Calculated properties

With PET-MAD-S 1.6 (machine-learned potential), we obtain for SnPb$_3$F$_8$ (Pm$\bar{3}$m) (remark: doubtful: the cell and its end members may not have kept one structure) an enthalpy of mixing ΔH$_{mix}$ from the Fm$\bar{3}$m end members PbF$_2$ and SnF$_2$ of -0.023 meV per atom.